First-principles data

underdense amorphous InGaZnO4 of density 5.53 g/cm³, O atom (bonded to 2 In and 1 Ga at 1.86 to 2.10 Å), defect-free, melt-quenched sample 6 by r²SCAN with semicore states (remark: such values missed their lab check; a learned potential made the glass) → C_Q(¹⁷O) 4.91 MHz